According to PET-MAD-S 1.6 (machine-learned potential), a neutral V(Ir) center in SnIr₂Ti₂ (space group P4/mbm) (30-atom host supercell, chemical potentials taken from the elemental phases) has a formation energy of 2.52 eV.
According to r2SCAN, a neutral V(In) center in In₂AgMnSe₄ (space group I4̄2m) (32-atom host supercell, chemical potentials taken from the elemental phases) has a formation energy of -0.51 eV.
According to PBEsol, a neutral Se vacancy in RbVSe2 (space group Fddd) (32-atom cell, from the pure elements) has a formation energy of 3.48 eV.
According to LDA, a neutral V(Sb) center (site 1 of 2) in ordered AlP₀.₁₂₅As₀.₆₂₅Sb₀.₂₅ (space group Cm) (48-atom host supercell, chemical potentials taken from the elemental phases) (remark: doubtful: it includes the strain energy of another functional's geometry) has a formation energy of 3.04 eV.
At the PBEsol level, a neutral In(Sb) center (site 1 of 2) in ordered InAs₀.₄Sb₀.₆ (space group Cm) (30-atom host supercell, chemical potentials taken from the elemental phases) shows a formation energy of 1.41 eV.
At the PBEsol level, a neutral Sn-on-Cu antisite (site 1 of 6) in NiCu11Sn4 (space group Pmm2) (32-atom cell, from the pure elements) (remark: doubtful) shows a formation energy of 1.35 eV.
According to vdW-DF-cx, a neutral V(Cd) center in cadmium gallate (space group P4̄2m) (28-atom host supercell, chemical potentials taken from the elemental phases) (remark: doubtful: it includes the strain energy of another functional's geometry) has a formation energy of 5.18 eV.
At the BEEF-vdW level, a neutral Al-on-Ni antisite in Rh3NiAl4 (space group P4/mmm) (32-atom cell, from the pure elements) shows a formation energy of 1.56 eV.
At the LDA level, a neutral V(N) center in In₃NP₂ (space group P3m1) (+0.8% biaxial strain in the (0001) plane (cubic {111}), 24-atom supercell, referenced to the pure elements) (remark: doubtful: it includes the strain energy of another functional's geometry) shows a formation energy of 0.88 eV.
At the SevenNet-l3i5+D3(BJ) (machine-learned potential) level, a neutral V(Al) center in Al₂TiCl₈ (space group C2/c) (44-atom host supercell, chemical potentials taken from the elemental phases) shows a formation energy of 0.25 eV.
According to r²SCAN+D4, a neutral Te vacancy (site 2 of 4) in MgZn3S2Te2 (space group P3m1) (48-atom cell, from the pure elements) has a formation energy of 2.67 eV.
At the vdW-DF3-opt2 level, a neutral Fᵢ center in ordered Sn₀.₄₃₇₅Si₀.₀₆₂₅Ge₀.₅ (space group P1) (32-atom host supercell, chemical potentials taken from the elemental phases) (remark: doubtful: it includes the strain energy of another functional's geometry) shows a formation energy of -2.80 eV.
At the HSE06 level, a neutral V(Ge) center (5-fold site) in ordered LaRh₂Ge₁.₅Si₀.₅ (space group P4̄m2) (30-atom host supercell, chemical potentials taken from the elemental phases) (remark: doubtful: it includes the strain energy of another functional's geometry) shows a formation energy of 3.30 eV.
According to PET-OMat-S (machine-learned potential), a neutral Ag vacancy (next to 8 Ag and 4 Al) in Ag6InAl (space group P4/mmm) (32-atom cell, from the pure elements) has a formation energy of 0.59 eV.
According to HSE06, a neutral V(N) center in antiperovskite TlCa₃N (40-atom host supercell, chemical potentials taken from the elemental phases) (remark: doubtful: it includes the strain energy of another functional's geometry) has a formation energy of 0.84 eV.
According to PBEsol, a neutral V(Ge) center (site 2 of 4) in Fe₂Y₃Ge₇ (space group P2/m) (24-atom host supercell, chemical potentials taken from the elemental phases) has a formation energy of 2.73 eV.
At the PBEsol level, a neutral Zn(Ga) center in Ga₂Zn₃Sr (space group P6/mmm) (36-atom host supercell, chemical potentials taken from the elemental phases) shows a formation energy of -0.03 eV.
According to r2SCAN, a neutral Au(Ru) center in Zn₂AuRu (space group P4/mmm) (32-atom host supercell, chemical potentials taken from the elemental phases) has a formation energy of -0.11 eV.
According to r2SCAN, a neutral V(Ca) center (7-fold site) in Al₄Ca₅ (space group C2/m) (36-atom simulation cell, Al-rich chemical potentials) has a formation energy of 2.13 eV.
According to r2SCAN, a neutral V(Ge) center in Al₄RhMg₂Ge₂ (space group C2/m) (36-atom host supercell, chemical potentials taken from the elemental phases) has a formation energy of 1.84 eV.
At the PBEsol level, a neutral Si(C) center in Ge₁₀Si₅C (space group Pm) (64-atom host supercell, chemical potentials taken from the elemental phases) shows a formation energy of -2.73 eV.
At the r2SCAN level, a neutral V(As) center (8-fold site) in CdSr₂As₂ (space group Cmc2₁) (30-atom host supercell, chemical potentials taken from the elemental phases) shows a formation energy of 3.29 eV.
According to MS-B86bl, a neutral V(C) center in Sc₃C₂Sb (space group P6₃/mmc) (36-atom host supercell, chemical potentials taken from the elemental phases) (remark: doubtful: it includes the strain energy of another functional's geometry) has a formation energy of -0.29 eV.
At the N12 level, a neutral V(S) center in WSSe (space group Pnma) (24-atom host supercell, chemical potentials taken from the elemental phases) (remark: doubtful: it includes the strain energy of another functional's geometry) shows a formation energy of 3.41 eV.